DFT results

Crystal & Symmetry & Method & Result \\
\hline
C17H15CdNO6 & C2/c & r²SCAN+SOC & VB spin splitting 0.00 meV; VB spin-splitting coefficient α 0.00 eV Å; conduction band spin-splitting energy 0.00 meV; conduction band spin splitting parameter α$_{c}$ 0.00 eV Å \\
ordered AgMg$_{0.5}$Hg$_{0.5}$Cl$_{3}$ & R3 & r²SCAN+SOC & VB spin splitting 7 meV; VB spin-splitting coefficient α 0.08 eV Å; conduction band spin-splitting energy 0.00 meV \\
VMgRbO$_{4}$ & F-43m & r²SCAN+SOC & VB spin splitting 0.00 meV; conduction band spin-splitting energy 0.00 meV \\
ZrCs$_{2}$Br$_{2}$F$_{4}$ & I4/mmm & r²SCAN+SOC & VB spin splitting 0.00 meV; VB spin-splitting coefficient α 0.00 eV Å; conduction band spin-splitting energy 0.00 meV; conduction band spin splitting parameter α$_{c}$ 0.00 eV Å \\
SrAgPaS4 & Imma & r²SCAN+SOC & VB spin splitting 0.00 meV; VB spin-splitting coefficient α 0.00 eV Å; conduction band spin-splitting energy 0.00 meV; conduction band spin splitting parameter α$_{c}$ 0.00 eV Å \\
KHgO$_{3}$C$_{3}$N$_{3}$ & Pnma & r²SCAN+SOC & VB spin splitting 0.00 meV; VB spin-splitting coefficient α 0.00 eV Å; conduction band spin-splitting energy 0.00 meV; conduction band spin splitting parameter α$_{c}$ 0.00 eV Å \\
NiK$_{2}$P$_{2}$ & Cmcm & r²SCAN+SOC & VB spin splitting 0.00 meV; VB spin-splitting coefficient α 0.00 eV Å; conduction band spin-splitting energy 0.00 meV; conduction band spin splitting parameter α$_{c}$ 0.00 eV Å \\
ordered K$_{0.5}$Na$_{1.5}$AgSb & Pm & r²SCAN+SOC & VB spin splitting 0.00 meV; conduction band spin-splitting energy 0.00 meV; conduction band spin splitting parameter α$_{c}$ 0.06 eV Å \\
AuFr$_{2}$Br & R-3m & r²SCAN+SOC & VB spin splitting 0.00 meV; VB spin-splitting coefficient α 0.00 eV Å; conduction band spin-splitting energy 0.00 meV; conduction band spin splitting parameter α$_{c}$ 0.00 eV Å \\
ZnCsAs & P-6m2 & r²SCAN+SOC & VB spin splitting 0.00 meV; conduction band spin-splitting energy 0.00 meV \\
Rb2HfIBr5 & I4mm & r²SCAN+SOC & VB spin splitting 0.00 meV; split-off gap in the conduction band 0.29 eV; conduction band spin-splitting energy 0.00 meV \\
Pd$_{3}$Cd$_{2}$O$_{8}$ & R-3m & r²SCAN+SOC & VB spin splitting 0.00 meV; VB spin-splitting coefficient α 0.00 eV Å; conduction band spin-splitting energy 0.00 meV; conduction band spin splitting parameter α$_{c}$ 0.00 eV Å \\
C$_{2}$H$_{8}$Cl$_{6}$CuNZr & P2$_{1}$/c & r²SCAN+SOC & VB spin splitting 0.00 meV; VB spin-splitting coefficient α 0.00 eV Å; conduction band spin-splitting energy 0.00 meV; conduction band spin splitting parameter α$_{c}$ 0.00 eV Å \\
PbLa2Br2 & P-3m1 & r²SCAN+SOC & VB spin splitting 0.00 meV; VB spin-splitting coefficient α 0.00 eV Å; conduction band spin-splitting energy 0.00 meV; conduction band spin splitting parameter α$_{c}$ 0.00 eV Å \\
AgPSe$_{4}$ & C2/c & r²SCAN+SOC & VB spin splitting 0.00 meV; VB spin-splitting coefficient α 0.00 eV Å; conduction band spin-splitting energy 0.00 meV; conduction band spin splitting parameter α$_{c}$ 0.00 eV Å \\
Ce$_{2}$La$_{2}$O$_{5}$Se$_{2}$ & I4/mmm & r²SCAN+SOC & VB spin splitting 0.00 meV; VB spin-splitting coefficient α 0.00 eV Å; conduction band spin-splitting energy 0.00 meV; conduction band spin splitting parameter α$_{c}$ 0.00 eV Å \\
Li2CuN & Pnma & r²SCAN+SOC & VB spin splitting 0.00 meV; VB spin-splitting coefficient α 0.00 eV Å; conduction band spin-splitting energy 0.00 meV; conduction band spin splitting parameter α$_{c}$ 0.00 eV Å \\
NaZn(CO3)(OH) & Pc & r²SCAN+SOC & VB spin splitting 0.00 meV; conduction band spin-splitting energy 0.00 meV \\
LaSbO4 & C2/c & r²SCAN+SOC & VB spin splitting 0.00 meV; VB spin-splitting coefficient α 0.00 eV Å; conduction band spin-splitting energy 0.00 meV; conduction band spin splitting parameter α$_{c}$ 0.00 eV Å \\
PdAc$_{2}$RaO$_{5}$ & P4/mbm & r²SCAN+SOC & VB spin splitting 0.00 meV; VB spin-splitting coefficient α 0.00 eV Å; conduction band spin-splitting energy 0.00 meV; conduction band spin splitting parameter α$_{c}$ 0.00 eV Å \\
BaSrMgP2 & Cmc21 & r²SCAN+SOC & VB spin splitting 27 meV; VB spin-splitting coefficient α 0.56 eV Å; conduction band spin-splitting energy 0.00 meV \\
BaCu4P10 & R3m & r²SCAN+SOC & VB spin splitting 0.00 meV; VB spin-splitting coefficient α 0.06 eV Å; conduction band spin-splitting energy 0.00 meV; conduction band spin splitting parameter α$_{c}$ 0.07 eV Å \\
ZnSr$_{2}$TeO$_{6}$ & C2/m & r²SCAN+SOC & VB spin splitting 0.00 meV; VB spin-splitting coefficient α 0.00 eV Å; conduction band spin-splitting energy 0.00 meV; conduction band spin splitting parameter α$_{c}$ 0.00 eV Å \\
PdCa$_{3}$Sb$_{2}$ & Pnma & r²SCAN+SOC & VB spin splitting 0.00 meV; VB spin-splitting coefficient α 0.00 eV Å; conduction band spin-splitting energy 0.00 meV; conduction band spin splitting parameter α$_{c}$ 0.00 eV Å \\
RbNaAgBi & P21/m & r²SCAN+SOC & VB spin splitting 0.00 meV; VB spin-splitting coefficient α 0.00 eV Å; conduction band spin-splitting energy 0.00 meV; conduction band spin splitting parameter α$_{c}$ 0.00 eV Å \\
C$_{10}$H$_{17}$N$_{3}$O$_{5}$S & P2$_{1}$ & r²SCAN+SOC & VB spin splitting 0.00 meV; conduction band spin-splitting energy 0.00 meV \\
CrCu$_{2}$S$_{4}$ & I-42m & r²SCAN+SOC & VB spin splitting 0.00 meV; conduction band spin-splitting energy 0.00 meV \\
AgTa3O8 & P21/c & r²SCAN+SOC & VB spin splitting 0.00 meV; VB spin-splitting coefficient α 0.00 eV Å; conduction band spin-splitting energy 0.00 meV; conduction band spin splitting parameter α$_{c}$ 0.00 eV Å \\
OsLiCsH$_{6}$ & Cm & r²SCAN+SOC & VB spin splitting 5 meV; VB spin-splitting coefficient α 0.07 eV Å; conduction band spin-splitting energy 13 meV \\
Ba$_{2}$Si$_{3}$O$_{8}$ & P2$_{1}$/c & r²SCAN+SOC & VB spin splitting 0.00 meV; VB spin-splitting coefficient α 0.00 eV Å; conduction band spin-splitting energy 0.00 meV; conduction band spin splitting parameter α$_{c}$ 0.00 eV Å \\
InLa$_{2}$SbO$_{7}$ & Imma & r²SCAN+SOC & VB spin splitting 0.00 meV; VB spin-splitting coefficient α 0.00 eV Å; conduction band spin-splitting energy 0.00 meV; conduction band spin splitting parameter α$_{c}$ 0.00 eV Å \\
InBiSe$_{2}$ & R3m & r²SCAN+SOC & VB spin splitting 200 meV; VB spin-splitting coefficient α 1.1 eV Å; conduction band spin-splitting energy 410 meV; conduction band spin splitting parameter α$_{c}$ 2.6 eV Å \\